DFT results

diffusion Monte Carlo on cohesion (with LDA's fixed nodes, against r²SCAN) gives orthorhombic BeLi$_{2}$Cl$_{4}$ (space group #62) a cohesive energy correction ΔE$_{coh}$ from diffusion quantum Monte Carlo of 0.00 eV atom⁻¹.
diffusion Monte Carlo on cohesion (with LDA's fixed nodes, against r²SCAN+rVV10) gives monoclinic SbAs$_{3}$Te$_{6}$ (space group #11) a cohesive energy correction ΔE$_{coh}$ from diffusion quantum Monte Carlo of -0.20 eV atom⁻¹.
diffusion Monte Carlo on cohesion (with LDA's fixed nodes, against r²SCAN) gives Na2BO2(OH) (space group Pnma) a cohesive energy correction ΔE$_{coh}$ from diffusion quantum Monte Carlo of -0.05 eV atom⁻¹.
diffusion Monte Carlo on cohesion (with LDA's fixed nodes, against r²SCAN+rVV10) gives ZrS3 (space group P21/m) a cohesive energy correction ΔE$_{coh}$ from diffusion quantum Monte Carlo of -0.15 eV atom⁻¹.
diffusion Monte Carlo on cohesion (with LDA's fixed nodes, against r²SCAN+rVV10) gives tetragonal Al$_{2}$MgSiN$_{4}$ (space group #121) a cohesive energy correction ΔE$_{coh}$ from diffusion quantum Monte Carlo of -0.13 eV atom⁻¹.
diffusion Monte Carlo on cohesion (with LDA's fixed nodes, against r²SCAN+rVV10) predicts that rhombohedral Ca$_{2}$AsI (space group #166) has a cohesive energy correction ΔE$_{coh}$ from diffusion quantum Monte Carlo of -0.24 eV atom⁻¹.
diffusion Monte Carlo on cohesion (with LDA's fixed nodes, against r²SCAN) gives tohdite (Al$_{5}$O$_{8}$H) a cohesive energy correction ΔE$_{coh}$ from diffusion quantum Monte Carlo of 0.05 eV atom⁻¹.
diffusion Monte Carlo on cohesion (with LDA's fixed nodes, against r²SCAN) predicts that As2S5 (space group P-1) has a cohesive energy correction ΔE$_{coh}$ from diffusion quantum Monte Carlo of -0.07 eV atom⁻¹.
diffusion Monte Carlo on cohesion (with LDA's fixed nodes, against r²SCAN) predicts that trigonal Mg$_{2}$CaSb$_{2}$ (space group #164) has a cohesive energy correction ΔE$_{coh}$ from diffusion quantum Monte Carlo of -0.14 eV atom⁻¹.
diffusion Monte Carlo on cohesion (with LDA's fixed nodes, against r²SCAN) predicts that RbBS2 (space group R-3c) has a cohesive energy correction ΔE$_{coh}$ from diffusion quantum Monte Carlo of -0.03 eV atom⁻¹.
diffusion Monte Carlo on cohesion (with LDA's fixed nodes, against r²SCAN) predicts that monoclinic Al$_{2}$Si$_{2}$O$_{7}$ (space group #15) has a cohesive energy correction ΔE$_{coh}$ from diffusion quantum Monte Carlo of 0.03 eV atom⁻¹.
diffusion Monte Carlo on cohesion (with LDA's fixed nodes, against r²SCAN) gives monoclinic SbSe$_{2}$ (space group #12) a cohesive energy correction ΔE$_{coh}$ from diffusion quantum Monte Carlo of 0.02 eV atom⁻¹.
diffusion Monte Carlo on cohesion (with LDA's fixed nodes, against r²SCAN+rVV10) gives orthorhombic CaSbO$_{2}$I (space group #63) a cohesive energy correction ΔE$_{coh}$ from diffusion quantum Monte Carlo of -0.20 eV atom⁻¹.
diffusion Monte Carlo on cohesion (with LDA's fixed nodes, against r²SCAN) gives hexagonal Ca$_{10}$Si$_{3}$O$_{24}$S$_{3}$F$_{2}$ (space group #174) a cohesive energy correction ΔE$_{coh}$ from diffusion quantum Monte Carlo of -0.10 eV atom⁻¹.
diffusion Monte Carlo on cohesion (with LDA's fixed nodes, against r²SCAN) gives Mg3(BO3)F3 (space group P63/m) a cohesive energy correction ΔE$_{coh}$ from diffusion quantum Monte Carlo of -0.04 eV atom⁻¹.
diffusion Monte Carlo on cohesion (with LDA's fixed nodes, against r²SCAN) predicts that zinc-blende BP has a cohesive energy correction ΔE$_{coh}$ from diffusion quantum Monte Carlo of -0.07 eV atom⁻¹.
diffusion Monte Carlo on cohesion (with LDA's fixed nodes, against r²SCAN) gives cristobalite-like BPO$_{4}$ a cohesive energy correction ΔE$_{coh}$ from diffusion quantum Monte Carlo of -0.01 eV atom⁻¹.
diffusion Monte Carlo on cohesion (with LDA's fixed nodes, against r²SCAN) predicts that tetragonal Sr$_{2}$SiO$_{3}$Cl$_{2}$ (space group #87) has a cohesive energy correction ΔE$_{coh}$ from diffusion quantum Monte Carlo of -0.06 eV atom⁻¹.
diffusion Monte Carlo on cohesion (with LDA's fixed nodes, against r²SCAN) gives orthorhombic MgCa$_{3}$Te$_{4}$ (space group #65) a cohesive energy correction ΔE$_{coh}$ from diffusion quantum Monte Carlo of -0.01 eV atom⁻¹.
diffusion Monte Carlo on cohesion (with LDA's fixed nodes, against r²SCAN) predicts that orthorhombic CaSr$_{2}$O$_{3}$ (space group #70) has a cohesive energy correction ΔE$_{coh}$ from diffusion quantum Monte Carlo of -0.11 eV atom⁻¹.
diffusion Monte Carlo on cohesion (with LDA's fixed nodes, against r²SCAN+rVV10) predicts that tetragonal Li$_{2}$CN$_{2}$ (space group #139) has a cohesive energy correction ΔE$_{coh}$ from diffusion quantum Monte Carlo of -0.06 eV atom⁻¹.
diffusion Monte Carlo on cohesion (with LDA's fixed nodes, against r²SCAN) predicts that orthorhombic BaSi$_{6}$N$_{8}$ (space group #44) has a cohesive energy correction ΔE$_{coh}$ from diffusion quantum Monte Carlo of 0.02 eV atom⁻¹.
diffusion Monte Carlo on cohesion (with LDA's fixed nodes, against r²SCAN+rVV10) gives α-Al2O3 (space group R-3c) a cohesive energy correction ΔE$_{coh}$ from diffusion quantum Monte Carlo of -0.14 eV atom⁻¹.
diffusion Monte Carlo on cohesion (with LDA's fixed nodes, against r²SCAN) gives monoclinic Al$_{2}$CaO$_{4}$ (space group #11) a cohesive energy correction ΔE$_{coh}$ from diffusion quantum Monte Carlo of -0.05 eV atom⁻¹.